First-principles data

Within derived from the RPA on the volume (on r²SCAN's orbitals), alpha-Si<sub>3</sub>N<sub>4</sub> is found to have a RPA mass density of 3.167 g/cc. In experiments on Si3N4 (P31c), the density is 3.2 g/cm³ (α, 300 K).
LaCu<sub>4</sub>Ga in Cmmm, No. 65 (species: N2, start: crystal) was studied in DFT-r2SCAN, where its N<sub>2</sub> mass uptake (step 1) equals 0.9 %.